Calculated properties

crystal	functional	remark	result
the gas-phase oxidative addition RhCp(CO) + SiH2Cl2 → RhH(SiHCl2)Cp(CO)	ωB97X-D3(BJ)	-	q(Rh) (Hirshfeld, reactant 1) 0.22 e; Si–H bond length (reacting bond, second reactant) 1.47 Å; Mayer bond order in reactant 2 of the Si–H bond involved in the reaction 0.94; q_Hirshfeld(Si) in reactant 2 0.35 e
gas-phase oxidative addition of SiH2Cl2 to RhCl(PF3) to form RhH(SiHCl2)Cl(PF3)	ωB97X-D3(BJ)	-	q(Rh) (Hirshfeld, reactant 1) 0.35 e; Si–H bond length (reacting bond, second reactant) 1.47 Å; Mayer bond order in reactant 2 of the Si–H bond involved in the reaction 0.94; q_Hirshfeld(Si) in reactant 2 0.35 e
the gas-phase oxidative addition Rh(MeCp) + SiH2Cl2 → RhH(SiHCl2)(MeCp)	ωB97X-D3(BJ)	-	q(Rh) (Hirshfeld, reactant 1) 0.23 e; Si–H bond length (reacting bond, second reactant) 1.47 Å; Mayer bond order in reactant 2 of the Si–H bond involved in the reaction 0.94; q_Hirshfeld(Si) in reactant 2 0.35 e
gas-phase oxidative addition of HI to RhCl(CO)2 to form RhHClI(CO)2	ωB97X-D3(BJ)	-	q(Rh) (Hirshfeld, reactant 1) 0.27 e; I–H bond length (reacting bond, second reactant) 1.61 Å; Mayer bond order in reactant 2 of the I–H bond involved in the reaction 0.99; q_Hirshfeld(I) in reactant 2 -0.06 e
gas-phase oxidative addition of SiH4 to RhCl3 to form RhH(SiH3)Cl3	ωB97X-D3(BJ)	a ground state's spin is unsure	q(Rh) (Hirshfeld, reactant 1) 0.47 e
gas-phase oxidative addition of HI to RhH(CO)3 to form RhH2I(CO)3	ωB97X-D3(BJ)	-	q(Rh) (Hirshfeld, reactant 1) 0.07 e; I–H bond length (reacting bond, second reactant) 1.61 Å; Mayer bond order in reactant 2 of the I–H bond involved in the reaction 0.99; q_Hirshfeld(I) in reactant 2 -0.06 e